Mo3BN5 in P1 by r²SCAN → formation enthalpy -0.67 eV per atom
TaFe2Rh in P4/nmm by r²SCAN (remark: the magnetic order is undecided) → net magnetization 1.21 μB/atom
magnesium antimonide (Mg3Sb2) in P-3m1, (0001) surface by r²SCAN → IP 4.08 eV; vs experiment: Mg3Sb2 (P-3m1): ionisation energy = 3.8 eV (photoemission threshold)
lanthanum manganese nitride (LaMnN2) in C2 by r²SCAN → formation enthalpy -1.13 eV per atom
Li2Ni5MnO8 in P4122, element: Li by r2SCANh → average binding energy per Li atom 3.65 eV, mean deinsertion voltage from the starting composition to the Li-free host 3.65 V, ΔV/V0 on Li insertion (V0 = volume of the Li-free host) 1.6 %, calculated Eg (Li fully extracted) 1.86 eV
Th14SbAs6O7N7 in P3 by r2SCAN+rVV10 → mean atomic volume 20.0 Å³/atom
MoB2O6 in P1, compare: mixture by RPBE against the same mixture relaxed again → energy above the competing-phase mixture (RPBE) 9 meV/atom
molybdenum silver silicide (MoAgSi2) in P4/nmm by r²SCAN → net magnetization 0.00 μB/atom
MnFeCo intermetallic in Cmcm, (100) surface by r²SCAN → workfunction 4.70 eV
calcium manganese germanide (CaMnGe) in Pnma by r²SCAN → formation enthalpy -0.58 eV per atom
iridium platinum indium antimonide (IrPtInSb) in Pmn21 by r²SCAN → calculated density 13.01 g cm⁻³, energy above the lowest-energy combination of other phases 81 meV/atom, atomization energy per atom 4.83 eV per atom, electronic density of states at the Fermi level N(EF) 0.35 per eV per atom
Fe3Pd4Al8 intermetallic in I4/mmm by r²SCAN → calculated density 6.38 g cm⁻³, atomization energy per atom 4.53 eV per atom, electronic density of states at the Fermi level N(EF) 0.305 per eV per atom
nickel cobalt iridium oxide (NiCoIr2O6) in Pmmm by r2SCAN+U → calculated density 9.56 g cm⁻³, energy above the lowest-energy combination of other phases 55 meV/atom, electronic density of states at the Fermi level N(EF) 0.25 per eV per atom
calcium niobium oxide (Ca3NbO5) in P21/c by r²SCAN → mean atomic volume 13.1 Å³/atom
titanium tantalum carbide (Ti3TaC4) in Pm-3m by PBEsol+DMFT at 600 K with a fixed double counting, paramagnetic → DMFT gap in the paramagnetic phase 0.0 eV, correlation-induced mass enhancement calculated with DMFT 1.06, Sommerfeld coefficient γ per formula unit from DMFT 4.7 mJ/(mol K²), largest equal-time local moment along one axis in DMFT 1.50 μ_B, maximum single-axis long-lived local moment of the paramagnetic phase from DMFT 0.03 μ_B
scandium cobalt boride (Sc12Co7B16) in P6/mmm by r2SCAN, harmonic → r2SCAN wavenumber of the lowest Γ-point optical phonon (negative when imaginary) -178 1/cm, r2SCAN wavenumber of the highest optical mode at Γ excluding the non-analytical term 776 1/cm, lowest cell-doubling phonon frequency (r2SCAN, negative if imaginary) -178 1/cm, largest-magnitude imaginary frequency in the r2SCAN phonon spectrum (shown as negative, 0 if none) -178 1/cm, upper limit of the r2SCAN phonon spectrum 776 1/cm